Simulation summary

formula; symmetry; method; result
VMoO2; Pc; r2SCAN+U; "me* along c 0.064 m_0; electron effective mass along b 0.21 m_0"
Nb3I7Cl; P3m1; r2SCAN+rVV10; in-plane electron effective mass m*ab 4.0 m_0
TlGdCu2F8; I422; r²SCAN; "in-plane electron effective mass m*ab 10 m_0; me* along c 4.3 m_0"
BiGaTe; Pm; r2SCAN+rVV10; "electron effective mass along b 0.16 m_0; me* (2° from a*) 0.31 m_0; electron mass 2° off the c-axis 0.40 m_0"
C11H12Cl4CuN2; C2/c; r2SCAN+rVV10; effective electron mass at 4° to the a direction 33 m_0
Zr6CI12; R-3; r2SCAN+rVV10; "in-plane electron effective mass m*ab 1.6 m_0; me* along c 2.7 m_0"
C6H6O4; P2_1/m; r2SCAN+rVV10; "effective mass of electrons along the crystallographic a axis 2.4 m_0; electron effective mass along b 8.2 m_0; me* along c 43 m_0"
NaN2H6Br; C2/c; r2SCAN+rVV10; "effective mass of electrons normal to the (100) plane 0.41 m_0; electron effective mass along b 0.42 m_0; me* along c 0.48 m_0"
potassium tin selenide (K2SnSe3); P-1; r2SCAN+rVV10; "electron m* at 10° relative to [01−1] 0.37 m_0; electron m* at 13° relative to [1−1−1] 0.48 m_0; effective electron mass at 15° to the a direction 0.63 m_0"
TaNa2PN4; I-4; r²SCAN; "in-plane electron effective mass m*ab 1.1 m_0; me* along c 1.1 m_0"
NaWF6; P-1; r2SCAN+U+rVV10; "electron mass 17° off the c-axis 23 m_0; electron m* at 23° relative to [111] 27 m_0"
AuTl2AsBr6; P1; r2SCAN+rVV10; "electron m* at 13° relative to [10−1] 0.29 m_0; electron m* at 2° relative to [101] 0.63 m_0; electron effective mass m* along a direction tilted 13° from the reciprocal axis b* 0.81 m_0"